Computed values

compound, symmetry, case, method, remark, surface energy [J/m²]
CsRbPtCl6, F-43m, "(110) surface, 3.7 Å film", PBEsol, doubtful: it includes the strain energy of another functional's geometry, 0.2
orthorhombic ordered W0.75Mo0.25 (010) surface, Immm, thickness t = 6.7 Å, PBE, doubtful: it includes the strain energy of another functional's geometry, 3.4
orthorhombic ordered Hf0.75Zr0.25O2 (010) surface, Immm, thickness t = 6.9 Å, PBE, -, 0.7
MnIrB4, Pmm2, "(110) surface, 9.7 Å film", PBEsol, doubtful: it includes the strain energy of another functional's geometry, 2.3